Calculated properties

[HSE] fluorine substituting for oxygen in amorphous InGaZnO4 generated with a cooling rate of 3 K/ps, at an O site originally bonded to Zn at 1.99 Å, In at 2.03 Å, In at 2.05 Å (remark: a learned potential made the glass; not checked against measurements; one site in one model; the ion has left its site, so it's more like an interstitial near a neutral vacancy): (+/−) CTL below the CBM = -0.62 eV